Simulation summary

* aqueous [Pd(OH)6]²⁻, octahedral, singlet: B3LYP-D4/C-PCM with no outer waters r(Pd-OH) 2.009 Å